Simulation summary

transition-state theory on ωB97M-V//r2SCAN+rVV10 run on monoclinic HfO2(-111) hydroxylated to 2.3 OH/nm² at terminal sites and 2.3 OH/nm² at bridging sites, reaction Ru(dmbd)(CO)3 → Ru(dmbd)(CO)2* + CO (Ru(dmbd)(CO)3 = tricarbonyl(2,3-dimethylbutadiene)ruthenium), at a gas pressure of 10 Pa, in a 1.31 nm² simulation cell (remark: r2SCAN+rVV10 missed its lab check on sticking probabilities; with estimated vibrations) finished: common logarithm of the net per-site reaction rate in s⁻¹ at 150 °C, competition from other reactions ignored = -6.2, common logarithm of the net per-site reaction rate in s⁻¹ at 250 °C, competition from other reactions ignored = -5.3, common logarithm of the net per-site reaction rate in s⁻¹ at 350 °C, competition from other reactions ignored = -4.6, common logarithm of the net per-site reaction rate in s⁻¹ at 450 °C, competition from other reactions ignored = -4.2